Computed values

Task: estimate the r²SCAN result for YScPd$_2$Al$_4$ [#38].
Answer: NN Pd–Al separation 2.54 Å, NN Sc–Pd separation 2.79 Å and NN Y–Pd separation 2.81 Å

Task: estimate the r²SCAN result for TiAu3Al [Pm-3m].
Answer: NN Au–Al separation 2.69 Å, NN Ti–Au separation 2.81 Å and d$_{NN}$(Au–Au) 2.93 Å